Computed values

α-alumina, Sc_Al, defect charge -1, spin magnetic moment 1 μB by DFT (r2SCAN) -> distance from Sc to O (the 3 nearest O) 2.04 Å, stretching force constant between Sc and O (the 3 nearest O) 8.6 eV/Å², distance from Sc to O (the 4th to 6th nearest O) 2.20 Å, stretching force constant between Sc and O (the 4th to 6th nearest O) 5.4 eV/Å²